Computed values

RbBrO3 (#160) by r2SCAN -> frequency of the highest optical mode at q = 0 neglecting LO–TO splitting 801 cm-1, dominant Raman peak position (120–400 cm⁻¹ window) 157 cm-1, scattering efficiency S of the strongest band at Raman shifts from 120 to 400 cm⁻¹ 79.6 10⁻⁹ per cm and steradian, Raman efficiency summed over all non-longitudinal modes between 120 and 400 cm⁻¹ 129.9 10⁻⁹ per cm and steradian, integrated intensity of the strongest Raman peak between 120 and 400 cm⁻¹ relative to the whole spectrum 11 %